First-principles data

1. sellaite (magnesium fluoride), vanadium atom occupying a magnesium lattice site: HSE06 nearest-neighbour V–F distance, charge state +2 1.80 Å, Δr(V) from the lattice site, q = +2 0.00 Å, nearest-neighbour V–F distance, charge state +1 1.92 Å, Δr(V) from the lattice site, q = +1 0.00 Å, nearest-neighbour V–F distance, charge state 0 2.04 Å, Δr(V) from the lattice site, q = 0 0.00 Å